First-principles data

crystal & space group & case & functional & remark & result & measured \\
\hline
Y2P & P4/nmm & - & rMS-RPBEl & - & atomic volume 23.7 Å3/atom & - \\
BaFe$_{2}$As$_{4}$O$_{14}$ & C2/c & same cell size and shape as BaFe$_{2}$P$_{4}$O$_{14}$ & HLE17 & - & magnetic moment 0.48 Bohr magnetons per atom & - \\
Li$_{4}$FeP$_{2}$ & Immm & - & MACE-MPA-0 (machine-learned potential) & - & bulk modulus B 16 GPa & - \\
LaFeC2 & Cc & on the lattice of CeFeC2 & HSE06 hybrid DFT & - & maximum local spin moment 1.782 μB & - \\
RuCu4Al2 & I4mm & - & DFT (PBEsol) & - & density of electronic states g(E) within roughly 0.2 eV on either side of the Fermi level 0.759 states/eV per atom & - \\
Sn4Ge3Si3 & Imm2 & -4.5% biaxial strain in the (001) plane, other dimensions held & r2SCAN meta-GGA & - & density of electronic states g(E) within roughly 0.2 eV on either side of the Fermi level 0.050 states/eV per atom; energy relative to the unstrained structure 55.75 meV per atom; ⟨σ$_{∥}$⟩ (tension positive) -8.137 GPa & - \\
Hf$_{2}$Ir$_{2}$Co$_{2}$InSn & P-4m2 & - & PET-OMat-S (machine-learned potential) & - & bulk modulus B 169 GPa & - \\
Nb$_{6}$CoRh & Pm-3 & - & SCAN & doubtful: it includes the strain energy of another functional's geometry & E$_{f}$ -0.17 eV atom⁻¹ & - \\
Hf$_{2}$Se (dihafnium selenide) & P6$_{3}$/mmc & - & r2SCAN meta-GGA & - & calculated E$_{g}$ 0.00 eV & - \\
LaPtGa$_{2}$ & Cmcm & - & PET-MAD-S 1.6 (machine-learned potential) & - & minimum optical phonon frequency ω$_{min}$ at the Γ point (imaginary modes negative) 24.55 1/cm & - \\
Cs$_{2}$NaCoC$_{6}$N$_{6}$ & Fm-3m & - & PET-OMat-S (machine-learned potential) & - & G$_{VRH}$ 8.86 GPa; Young's modulus E in the Hill approximation 23.42 GPa; elastic stiffness c11 46.17 GPa; elastic stiffness c12 9.81 GPa; elastic stiffness c44 5.23 GPa; Poisson's ratio (Voigt–Reuss–Hill average) 0.322 & - \\
Zr$_{3}$W$_{2}$ & I4/mmm & same cell size and shape as Ta$_{3}$W$_{2}$ & DFT (PBEsol) & - & density of electronic states g(E) within roughly 0.2 eV on either side of the Fermi level 1.413 states/eV per atom & - \\
Cu$_{3}$AsS$_{4}$ & Pc & - & r2SCAN meta-GGA & - & E$_{f}$ -0.22 eV atom⁻¹ & Cu3AsS4 (enargite, Pmn21): formation enthalpy -179 kJ/mol (298.15 K) \\
B2 CuZn & - & (111) plane strained biaxially by -1.5% & PET-OMAD-S (machine-learned potential) & without LO-TO splitting & highest Γ-point phonon frequency 224 1/cm & - \\
wurtzite zinc sulphide & P6$_{3}$mc & - & WC & - & calculated direct gap E$_{g}$,dir 2.126 eV & band gap 3.91 eV (2H, 2 K, gap at Gamma) \\
BaHfSn$_{2}$O$_{6}$ & P4mm & - & OFR2 & - & m$_{e}$* 0.54 m0 & - \\
Ru5CoNi2 & I4/mmm & - & DFT (PBEsol) & - & calculated E$_{g}$ 0.00 eV & - \\
BaCaMnCoO5 & I4/mmm & - & r2SCAN meta-GGA & - & density of electronic states g(E) within roughly 0.4 eV on either side of the Fermi level 0.215 states/eV per atom; spin polarisation near the Fermi level -60.29 %; maximum local spin moment 3.338 μB & - \\
K$_{2}$TiBr$_{4}$I$_{2}$ & C2/m & - & DFT (PBEsol) & - & atomic volume 33.1 Å3/atom & - \\
Ga$_{2}$NAs & R3m & - & DFT-LDA & - & density of electronic states g(E) within roughly 0.2 eV on either side of the Fermi level 0.125 states/eV per atom & - \\
CaBi$_{2}$TiO$_{6}$ & R3 & under 16 GPa pressure & HSE06 hybrid DFT & - & calculated direct gap E$_{g}$,dir 3.836 eV & - \\
Zr$_{2}$SnS$_{6}$ & P-3m1 & (0001) plane strained biaxially by -2.4% & CAM-B3LYP & - & calculated direct gap E$_{g}$,dir 5.068 eV & - \\
TaWTi2C4 & C2/m & - & HSE06 hybrid DFT & - & E$_{f}$ -0.72 eV atom⁻¹ & - \\
NiPt$_{2}$Cu$_{3}$ & Pmmm & - & SevenNet-l3i5 (machine-learned potential) & - & G$_{VRH}$ 69.55 GPa; Young's modulus E in the Hill approximation 184.5 GPa; Poisson's ratio (Voigt–Reuss–Hill average) 0.327; polycrystalline P-wave velocity 4.449 km s⁻¹; polycrystalline shear wave velocity 2.258 km s⁻¹; θ$_{D}$ from elastic constants 320.6 K & - \\